| crystal | system | functional | remark | transition level above valence band of β-Ga2O3 (+2/+1) [eV] |
|---|---|---|---|---|
| H-decorated V_O near the interface between amorphous Al<sub>2</sub>O<sub>3</sub> and the (-201) face of β-Ga<sub>2</sub>O<sub>3</sub> | at a depth of 3.1 Å in amorphous Al<sub>2</sub>O<sub>3</sub> from interface 1 | HSE06 | one site in one model; a metastable level; the passivant doesn't stay bonded at the defect; this method missed its lab check | 1.61 |